Calculated properties

Crystal; Space group; Case; Functional; Remark; Result
calcium ferrite-type SrIn2O4; -; Mg substitutional on In, 4c position, (x, y, z) = (0.07, 0.25, 0.39), growth chemical potentials minimizing the defect's E_form; r2SCAN with HSE06 band edges; -; "ΔEf(q = +2) with the Fermi energy at the VBM 1.13 eV; ΔEf(q = +1) with the Fermi energy at the VBM 1.06 eV; ΔEf(q = 0) with the Fermi energy at the VBM 1.50 eV; ΔEf(q = -1) with the Fermi energy at the VBM 2.57 eV"
MgGeTe2; R-3m; Mg on Ge's site, in the growth that favours it most; r2SCAN+rVV10 with HSE06 band edges; Its formation energy is below zero at every Fermi level, so either the crystal takes up this defect in bulk, or a competing phase that would limit it isn't listed; ΔEf(q = 0) with the Fermi energy at the VBM -0.46 eV